DFT results

| Compound | System | Method | Remark | Vapour pressure at 25 °C expressed as log₁₀(p/Pa) | Vapour pressure at 75 °C expressed as log₁₀(p/Pa) | Vapour pressure at 125 °C expressed as log₁₀(p/Pa) | Vapour pressure at 175 °C expressed as log₁₀(p/Pa) | Subl. temp. (VP = 1 mmHg) [K] |
|---|---|---|---|---|---|---|---|---|
| solid phase of Be$_{4}$(NO$_{3}$)$_{6}$O | crystal type: molecular, space group: P3, formula units per primitive cell: 3 | r2SCAN+rVV10//rev-vdW-DF2 | the same calculation in rev-vdW-DF2 missed its lab check on differences between like compounds; melting and decomposition are ignored | -6.3 | -2.9 | -0.3 | 1.6 | 463 |